Computed values

compound & symmetry & functional & result \\
\hline
SrLaSi2 & Amm2 & r2SCAN & atomic volume 26.6 Å³/atom \\
GaSc6S4 & Cmcm, #63 & r2SCAN & calculated band-gap energy 0.00 eV \\
SrPt2Sn2 & P21/m & r2SCAN & L* 84; color coordinate a* -1; CIE b* 11; colour coordinate C* (CIELAB) 11 \\
Sr2MnTeO6 & P21/c & r2SCAN+U & m_e*[010] 0.44 m0; effective electron mass at 8° to the ab-plane normal 0.46 m0; electron effective mass along a direction 8° from [100] 0.50 m0 \\
SnSc3Te2 & C2/m, #12 & r2SCAN+rVV10 & number of electrons in occupied 3d states per Sc atom 1.9; scandium 3d band centre (filled states only, Fermi level at zero) -2.63 eV; number of electrons in occupied 5s states per Sn atom 1.5; tin 5s band centre (filled states only, Fermi level at zero) -7.81 eV; number of electrons in occupied 5p states per Sn atom 3.4; tin 5p band centre (filled states only, Fermi level at zero) -2.17 eV \\
AmBiO2Cl2 & P4mm, #99 & r2SCAN & total magnetic moment per atom 1.00 μ_B/atom \\
Na2H2P2O7·6H2O & C2/c, #15 & r2SCAN+rVV10 shifted to the HSE06 gap & E_onset (direct absorption, α = 1/μm) 7.75 eV; calculated onset–gap separation (E_onset − E_gap) 0.44 eV; E_onset (direct absorption, α = 10/μm) 8.90 eV; optical absorption coefficient for vertical transitions at a wavelength of 589 nm 0.00 per μm; maximum theoretical PV efficiency for a 0.5-micrometer-thick absorber (direct absorption only) 0.0 % \\
Cs2MgPuBr6 & Fm-3m & r2SCAN+rVV10 & N_V (300 K) 1e+21 cm⁻³; energy offset ΔE to the next same-spin valence band 0.00 eV \\
IrLaBa2O6 & Fm-3m, #225 & HSE06 & calculated band-gap energy 0.92 eV \\
Al3GaPt2Sc2 & Cm, #8 & r2SCAN & interband ε_2 at 0.5 eV 39; interband ε_2 at 0.75 eV 30; interband ε_2 at 1 eV 24; interband ε_2 at 1.25 eV 24; interband ε_2 at 1.5 eV 31; interband ε_2 at 2 eV 19 \\
YCsP4O12 & P21/c, #14 & r2SCAN & hole eff. mass (a direction) 16 m0 \\
LiSi2As3 & Cc, #9 & r2SCAN shifted to the HSE06 gap & calculated onset–gap separation (E_onset − E_gap) 0.37 eV; E_onset (direct absorption, α = 10/μm) 2.43 eV; optical absorption coefficient for vertical transitions at a wavelength of 589 nm 5.2 per μm; maximum theoretical PV efficiency for a 0.5-micrometer-thick absorber (direct absorption only) 22.1 % \\